Calculated properties

| compound | case | method | remark | result |
|---|---|---|---|---|
| outward B diffusion at Ru(10-10) | B areal density 1.4 nm⁻², from the energetically preferred site 2.15–4.3 Å below the surface to that in the top 2.15 Å | r2SCAN+rVV10 on rescaled rev-vdW-DF2 geometries | not checked against measurements | overall activation barrier E_a (not ZPE-corrected) 1.98 eV |
| ZnF2(110) carrying one additional ZnF2 formula unit | ligand transfer F* + AlCl(CH3)2 → Cl* + AlF(CH3)2, which hands Cl to the added Zn atom (originally bonded to 5 F), 1.65 nm² supercell | ωB97M-V//r2SCAN+rVV10 | r2SCAN+rVV10 missed its lab check on barriers; a higher saddle may lie on the way; the product has a lower form | overall barrier including desorption (largest rise from any state to a later one) 2.13 eV |
| a-SiO2 surface, OH coverage 4.1 nm⁻² | etch step (*O)3Si(OH) + HF(g) + H2O(g) → (*O)2SiF(OH) + *OH + H2O(g) (HF breaking the Si-O back bond, with H2O as the proton's relay), Si site, starting Si-O bonds (Å): 1.60, 1.63, 1.64, 1.64, cell 1.45 nm² | r2SCAN+rVV10 | this method missed its lab check on barriers; a better way to the gas may need less; a higher saddle may lie on the way; one patch of a glass that a learned potential made; one site of one small amorphous model; the surface is metastable, as it has a lower form | overall barrier including desorption (largest rise from any state to a later one) 1.46 eV |
| uncovered monoclinic ZrO2 (-111) | etch step *OH + *OH → *O + H2O(g) (H2O forming from OH and a neighbouring OH; once the site has reacted with 2 HF), 1.33 nm² supercell | rev-vdW-DF2//r2SCAN+rVV10 | not checked against measurements; a better way to the gas may need less; the initial surface may have a lower form | overall barrier including desorption (largest rise from any state to a later one) 2.57 eV |
| amorphous HfO2 film surface carrying 6.7 fluorine atoms per nm² | ligand transfer F* + SiHCl(CH3)2 → Cl* + SiHF(CH3)2, which hands Cl to a top Hf atom (originally bonded to 5 F and 1 O), 1.19 nm² supercell | RPBE//r2SCAN+rVV10 | r2SCAN+rVV10 missed its lab check on barriers; a higher saddle may lie on the way; a more strongly bound state lies off this path; one patch of a glass that a learned potential made; the barrier may be largely the molecule's release from another site; the surface is metastable, as it has a lower form | overall barrier including desorption (largest rise from any state to a later one) 0.87 eV |
| amorphous AlOF | ligand transfer F* + AlCl3 → Cl* + AlFCl2, which hands Cl to a top Al atom (originally bonded to 4 F and 2 O), 1.39 nm² cell | HSE06-D3(BJ)//r2SCAN+rVV10 | r2SCAN+rVV10 missed its lab check on barriers; a higher saddle may lie on the way; a more strongly bound state lies off this path; one site of one small amorphous model; the saddle covers only part of the step; the saddle may be that of another motion; the starting site has a lower form | overall barrier including desorption (largest rise from any state to a later one) 1.84 eV |
| outward N diffusion at Cu(100) | 5.1 N/nm² adlayer (3 per cell), initial state: weakest-bound atom at its most stable site up to 2.15 Å deep, final state: at its most stable surface site, others adsorbed throughout | r2SCAN+rVV10 on rescaled rev-vdW-DF2 geometries | not checked against measurements | overall activation barrier E_a (not ZPE-corrected) 0.51 eV |
| outward diffusion of O at the Si-terminated PtSi(011) surface | axes b < a < c, 1.3 O atoms/nm², from its most stable site 2.37 to 4.73 Å deep to that up to 2.37 Å deep | BEEF-vdW on rescaled rev-vdW-DF2 geometries | not checked against measurements | overall activation barrier E_a (not ZPE-corrected) 0.78 eV |
| near-surface diffusion of N deeper into Ni/Si-terminated NiSi(010) | axes b < a < c, the most weakly bound atom of an adsorbed layer of 5.2 N atoms/nm² (3 per cell), with the others left on the surface, from its most stable site on the surface to that up to 2.15 Å deep | rev-vdW-DF2 | not checked against measurements | overall activation barrier E_a (not ZPE-corrected) 2.42 eV; zero-point vibrational energy (ZPVE) correction to the barrier height -0.03 eV; pre-exponential factor at 300 °C 7.3e+12 s⁻¹ |
| α-AlF3(01-12) at its sixfold site | ligand transfer F* + Al(C2H5)3 → C2H5* + AlF(C2H5)2, which hands C2H5 to a top Al atom (originally bonded to 6 F), 1.92 nm² cell | r2SCAN+rVV10 | this method missed its lab check on barriers; a higher saddle may lie on the way; a lower path may exist; a more strongly bound state lies off this path; the product has a lower form | overall barrier including desorption (largest rise from any state to a later one) 2.94 eV |
| amorphous InGaZnO4 with 6.9 OH groups per square nanometer | reaction O-Zr(C5H5)(NMe2)2* + H2O → O-Zr(C5H5)(NMe2)(OH)* + HNMe2 (co-reactant's ligand exchange; following O-H* + ZrCp(NMe2)3 → O-Zr(C5H5)(NMe2)2* + HNMe2; the grafted Zr is bonded to two O of the surface), 1.16 nm² supercell | RPBE//r2SCAN+rVV10 | r2SCAN+rVV10 missed its lab check on barriers; a higher saddle may lie on the way; a lower path may exist; one patch of a glass that a learned potential made; the path ends above the lowest product, and the step's own rise may be far lower; the saddle may be that of another motion | overall energy barrier including desorption (largest rise from any state to a later one) 0.56 eV |
| β-phase ZrF4(100) with a single added ZrF4 unit | ligand transfer F* + BCl3 → Cl* + BFCl2, which hands Cl to the added Zr atom (originally bonded to 6 F), 1.54 nm² supercell | RPBE//r2SCAN+rVV10 | r2SCAN+rVV10 missed its lab check on barriers; a more strongly bound state lies off this path | overall barrier including desorption (largest rise from any state to a later one) 0.43 eV |
| H migration toward the surface in the Si-terminated hexagonal MoSi2(10-11) slab | 9.8 at./nm² of adsorbed H (7 per simulation cell), weakest-bound atom migrating from the deeper (2.15–4.3 Å) to the shallower (≤ 2.15 Å) subsurface region, most stable site in each, others as surface spectators | r2SCAN+rVV10 on rescaled rev-vdW-DF2 geometries | not checked against measurements | overall activation barrier E_a (not ZPE-corrected) 0.40 eV |
| C ingress at the Sc-terminated (010) face of ScSi | axes c < a < b, 1.7 C atoms/nm², from its most stable site up to 2.15 Å deep to that 2.15 to 4.3 Å deep | rev-vdW-DF2 | not checked against measurements; a host atom moved far off its site | overall activation barrier E_a (not ZPE-corrected) 1.65 eV; zero-point vibrational energy (ZPVE) correction to the barrier height 0.02 eV; pre-exponential factor at 300 °C 3.4e+12 s⁻¹ |
| (0001) surface of GaN with three quarters of the topmost gallium atoms capped by OH and the remainder by H2O | etch step *Ga + *OH + HCl(g) + H2O(g) → *Ga-Cl + H2O(g) + H2O(g) (HCl turning OH into H2O, with H2O as the proton's relay), 1.05 nm² supercell | HSE06-D3(BJ)//r2SCAN+rVV10 | not checked against measurements; a barrierless path may exist; a higher saddle may lie on the way; the polar slab has an unscreened field; the saddle may be that of another motion; the surface is metastable, as it has a lower form | overall barrier including desorption (largest rise from any state to a later one) 0.92 eV |
| outward H diffusion at Mo(100) | areal density 1.3 H atoms/nm², from the strongest binding site no more than 2.15 Å below the surface to the strongest one on it | r2SCAN+rVV10 on rescaled rev-vdW-DF2 geometries | the same calculation in rev-vdW-DF2 missed its lab check | overall activation barrier E_a (not ZPE-corrected) 0.19 eV |